Simulation summary

Calculations on Lu1 S4 Ta1 in No. 13 with r2SCAN meta-GGA yield a mean electron mass of 1.20 m_e.
Calculations on carbon dioxide in No. 136 (pressure: 0.5 GPa) with HSE06+D3 yield a mean electron mass of 0.71 m_e.
With r2SCAN+rVV10, we obtain for TlH2N in P21/m (+1.5% biaxial strain in the (001) plane) (remark: doubtful: a label or description may not fit the structure that was computed) a mean electron mass of 0.34 m_e.
With HSE06 hybrid DFT, we obtain for N2 O5 Ti4 in No. 108 (at the lattice parameters of Zr4N2O5) a mean electron mass of 4.19 m_e.